Simulation summary

PdSe6I2, As substituting for Se (site 2 of 3) in a sheet, 1 in 24 by r2SCAN+D3(BJ) → lattice constant a 4.489 Å, lattice constant b 8.641 Å, height between the outermost atoms 4.330 Å, mean distance from the doped site to its 2 nearest neighbours 2.405 Å, change in area per atom 0.072 %
MgGa$_3$ [I4/mmm, no. 139] by DFT-r2SCAN → density of states within about 0.4 eV of the Fermi level 0.325 states/eV per atom
Sr$_2$Au$_4$Ge$_3$As [P-4m2, no. 115], neutral missing Au atom (VAu) (site 1 of 3), calculated in a cell of 30 atoms by HSE12s → density of states within about 0.4 eV of the Fermi level 0.346 states/eV per atom
Mo$_6$BiSe$_8$ [R-3, no. 148], neutral missing Se atom (VSe) (3-fold site), 30-atom cell, chemical potentials of the pure elements by vdW-DF3-opt2 (remark: doubtful: it includes the strain energy of another functional's geometry) → formation energy 2.88 eV
Hf$_3$Zr$_2$CN$_4$ [I4/mmm, no. 139] by PET-OMAD-S (machine-learned potential) → shear modulus (Hill average) 151.6 GPa, Young's modulus (Hill average) 378.7 GPa, elastic constant C11 443.8 GPa, elastic constant C12 209.1 GPa, elastic constant C13 101.9 GPa, elastic constant C33 546.9 GPa
ZnCd$_3$Hg$_2$S$_6$ [P1, no. 1] by DFT-HSE06 → shear modulus (Hill average) 20.27 GPa, Young's modulus (Hill average) 54.78 GPa, energy of mixing from Cd2HgS3 and Zn2HgS3 in the Cmc21 structure 4.064 meV/atom, Poisson's ratio (Hill average) 0.351, longitudinal speed of sound in a polycrystal 3.972 km/s, transverse speed of sound in a polycrystal 1.903 km/s
CrMn$_2$Co [Fm-3m, no. 225], Fe dopant on a Co site (FeCo), 1 out of 8 by DFT-r2SCAN (remark: doubtful) → substitution energy 0.83 eV
(100)-oriented SrAu$_2$Ag$_2$ surface [I4/mmm, no. 139], 8.3 Å thick layer by optB88-vdW (remark: doubtful) → density of states within about 0.2 eV of the Fermi level 0.439 states/eV per atom